[r²SCAN+rVV10] pristine tetragonal SrTiO3(001) with TiO2 termination, etch step CCl4(g) → CCl3 (on 2 Ti) + Cl (on 1 Ti), where the CCl3 is held only through its Cl, with no bond from its C to the surface (CCl4 breaking its C-Cl bond), 1.21 nm² cell (remark: the saddle may be that of another motion): r(Cl-C) at the TS, bond broken = 3.40 Å, lower bound on the imaginary frequency of the transition state = 36 cm⁻¹